Task: estimate the HSE06 result for diffusion of the pair of substitutional As and a vacancy on Si sites along the Σ3 (111)[1-10] symmetric tilt grain boundary in diamond-cubic Si (charge 0) (remark: not checked against measurements).
Answer: segregation energy from the same defect in bulk Si (negative if bound) -0.02 eV